First-principles data

LaNi2Ga5 (Immm)
functional: r²SCAN
ħω_p: 4.98 eV
Fermi-surface rms average of vF: 7.12 ×10⁵ m/s
ρ0 × λ: 15.0 ×10⁻¹⁶ Ω m²
plasma frequency along the direction where it is lowest: 4.29 eV
max. plasma freq.: 5.37 eV
resistivity–mean free path product along the best axis: 12.6 ×10⁻¹⁶ Ω m²